Formula, System, Theory, Remark, Result
unsupported 4-cation-layer (011) slab cleaved from ferroelectric o-HfO₂ (Pca21), "polar axis c, with 1 × (F⁻ added on the positive face and O replaced by F on the negative face) per 37 Å² cell", HSE06 on r2SCAN+rVV10 geometries, not checked against measurements; the bare film is only metastable, "reaction energy ΔEr of the bare film with HF, releasing H₂O, per pair of charges placed on the faces (negative if exothermic) -4.180 eV; ionisation energy change ΔIE from the bare film (bulk band-edge reference, two-face average) 1.11 eV"
unsupported 6-cation-layer (100) slab cleaved from ferroelectric o-ZrO₂ (Pca21), "polar axis c, with 1 × (O replaced by NH) on each face per 26 Å² cell", LDA on r2SCAN+rVV10 geometries, not checked against measurements; the bare film is only metastable, "reaction energy relative to the bare film per O replaced by NH, with NH₃ consumed and H₂O released (negative if favorable) 1.012 eV"
freestanding (101)-oriented tetragonal Hf₀.₅Zr₀.₅O₂ (P42/nmc) thin film with a thickness of 5 cation layers, "indexed on a 3.6 × 3.6 × 5.2 Å cell, Hf and Zr in alternate planes, with 6 H2O taken up on each face per 45 Å² cell", LDA on r2SCAN+rVV10 geometries, the same calculation in r2SCAN+rVV10 missed its lab check; the bare film is only metastable, "energy of adsorption on the initially bare film, per H₂O (negative when energetically favoured) -1.362 eV"